| Crystal | Symmetry | Case | Theory | Remark | Result |
|---|---|---|---|---|---|
| N-for-O substitution in amorphous Ga-Zn oxide with 1 Ga to every 2 Zn | - | O site, originally CN = 3 with r(O–Ga) = 1.86, 1.88 Å and r(O–Zn) = 1.96 Å | r2SCAN meta-GGA | a learned potential made the glass; not checked against measurements, and a related check on crystals missed; a single hole may be bound too weakly; one site in one model | E<sub>c</sub> − ε(1+/0) 1.47 eV; E<sub>c</sub> − ε(0/1-) 0.83 eV; ε(1+/0) − E<sub>v</sub> 0.09 eV; ε(0/1-) − E<sub>v</sub> 0.73 eV |
| ordered ZnSe<sub>0.25</sub>S<sub>0.75</sub> | P-43m, #215 | K substitutional on Zn, alloy with an ordered atomic arrangement | r2SCAN meta-GGA | - | potassium Bader net charge at a total defect charge of -1 0.76 e |
| 4-atom magnesium cluster on the (111) surface of silver | - | most stable 3D or vertical isomer | r2SCAN+rVV10 | - | d<sub>min</sub>(Mg-Mg) in the cluster 3.01 Å; nearest-neighbour distance to surface Ag 2.69 Å; cluster charge by Bader (QTAIM) partitioning 2.52 e; Σm_Hirshfeld over the cluster atoms (spin only) 0.0 Bohr magnetons; adhesion energy of the cluster to the support, without cluster relaxation energy (positive = attractive) 4.21 eV |
| MoSi<sub>2</sub> | I4/mmm, tetragonal | Co on the Mo site (Co<sub>Mo</sub>) | PBEsol on r2SCAN geometries | not checked against measurements; may not be converged with the cell's size | dissolution energy of Co with elemental bulk Co and Mo as reference states 1.83 eV |